Computed values

r2SCAN predicts that CaLaN4 (#5) has a product of resistivity and electron mean free path along the least favourable axis of 29.3 ×10⁻¹⁶ Ω m².

r2SCAN+rVV10 gives C12H16BrFN2Pd (P-1) a hole effective mass m_h* at 6° from [010] of 7.9 mₑ and a hole mass 9° off the bc-plane normal of 26 mₑ.

r2SCAN+rVV10 predicts that vacancy-ordered double perovskite Rb2TeCl6 has an incompressibility of 18 GPa.

r2SCAN gives C14 HfAl2 (#194) an intensity reflection coefficient at 450 nm of 56 %, an intensity reflection coefficient at 550 nm of 56 %, an intensity reflection coefficient at 633 nm of 55 % and an intensity reflection coefficient at 650 nm of 55 %.

r2SCAN gives Ti2Pd2InAl (#187) an electric field gradient V_zz at Ti of -3.91 ×10²¹ V/m², an EFG asymmetry parameter η at the Ti site of 0.00, a magnitude of the Ti quadrupole coupling constant of 23.3 MHz, a frequency of the uppermost Ti NQR line of 5.00 MHz, an electric field gradient V_zz at In of 13.2 ×10²¹ V/m² and an EFG asymmetry parameter η at the In site of 0.01.

r2SCAN+U gives CaMnGe2O6 (#15) a Bader volume averaged over Ca sites of 11.9 Å³, a Bader volume averaged over Mn sites of 9.7 Å³, a Bader volume averaged over Ge sites of 7.9 Å³ and a Bader volume averaged over O sites of 14.5 Å³.

r2SCAN predicts that Mn2FeSnN (#123) has an average volume per atom of 13.2 Å3/atom.

r2SCAN+rVV10 shifted to the HSE06 gap gives LiTlSnSe2 (C2/m) a refractive index along c* at a wavelength of 589 nm of 3.25, a refractive index for 589 nm light polarised parallel to the b-axis of 3.96 and a n (E ∥ a, λ = 589 nm) of 4.69.

r2SCAN gives GdBi3V4O16 (#21) a 6p-projected electron count per Bi site in the occupied bands of 1.1, a centroid of the occupied Bi 6p PDOS (E_VBM = 0) of -4.08 eV, a 3d-projected electron count per V site in the occupied bands of 2.9, a centroid of the occupied V 3d PDOS (E_VBM = 0) of -3.30 eV, a 2p-projected electron count per O site in the occupied bands of 4.8 and a centroid of the occupied O 2p PDOS (E_VBM = 0) of -2.35 eV.

r2SCAN predicts that LaRhCuAl5 (Imm2) (remark: metallic, and in good metals electrons carry most of the heat) has a K/μ of 1.70, a longitudinal elastic wave velocity (v_l) of 5.89 km s⁻¹, a transverse elastic wave velocity v_t of 3.38 km s⁻¹, an average sound velocity of 3.76 km s⁻¹, a Debye characteristic temperature of 428 K and a κ_ph,min of 1.0 W/m·K.

r2SCAN predicts that SrYNi2As2 (#164) has a magnitude of the As quadrupole coupling constant of 17.5 MHz and a frequency of the uppermost As NQR line of 8.76 MHz.

r2SCAN gives LiCuHfSeS2 (#63) a m_h* along a of 0.22 mₑ, a m_h* along c of 0.79 mₑ and a hole effective mass along b of 8.6 mₑ.

r2SCAN+U predicts that LiCrBO3 (P-1) has an electric field gradient V_zz at Li of 0.128 ×10²¹ V/m², an EFG asymmetry parameter η at the Li site of 0.32, a magnitude of the Li quadrupole coupling constant of 0.123 MHz, a frequency of the uppermost Li NQR line of 0.063 MHz, an electric field gradient V_zz at Cr of 8.27 ×10²¹ V/m² and an EFG asymmetry parameter η at the Cr site of 0.25.

r2SCAN+U+rVV10 predicts that NpTiI6 (#162) has a magnetic moment of 0.38 Bohr magnetons per atom.

r2SCAN gives BaSeF6 (R-3m) an electric field gradient V_zz at F of 11.6 ×10²¹ V/m² and an EFG asymmetry parameter η at the F site of 0.35.

r2SCAN+rVV10 predicts that Na2CeSn3Se6 (#12) has a 4p-projected electron count per Se site in the occupied bands of 4.6 and a centroid of the occupied Se 4p PDOS (E_VBM = 0) of -2.54 eV.